First-principles data

compound; system; functional; mean distance from O to 2 Ge neighbours (for the defect's O, 64-site cell, one k-point) [Å]
Ge; As_Ge-Oᵢ complex, at the measured lattice, charge +1, C1 symmetry; HSE06; 1.762